Calculated properties

formula & space group & case & functional & remark & result \\
\hline
hexagonal MoSi2 & - & silver interstitial (Ag_i) & DD-RSH-CAM & - & shortest Ag–Si bond length, q = +1 2.19 angstrom; shortest Ag–Si bond length, q = -1 2.22 angstrom \\
4H-SiC & P63mc & silver substituting for carbon (AgC), substitutional site 2b, coordination number 4 with Si ligands, mean bond length at the site 1.88 Å & DD-RSH-CAM & - & shortest Ag–Si bond length, q = +3 2.33 angstrom; magnitude of the Ag displacement from its lattice site for defect charge +3 0.06 angstrom; shortest Ag–Si bond length, q = +2 2.29 angstrom; magnitude of the Ag displacement from its lattice site for defect charge +2 0.21 angstrom; shortest Ag–Si bond length, q = +1 2.24 angstrom; magnitude of the Ag displacement from its lattice site for defect charge +1 0.34 angstrom \\
GeSi3 & P-4m2 & silver substituting for germanium (AgGe), chemically ordered alloy & r2SCAN meta-GGA & this charge state isn't settled & shortest Ag–Si bond length, q = +1 2.46 angstrom; magnitude of the Ag displacement from its lattice site for defect charge +1 0.04 angstrom; shortest Ag–Si bond length, q = -1 2.40 angstrom; magnitude of the Ag displacement from its lattice site for defect charge -1 0.06 angstrom \\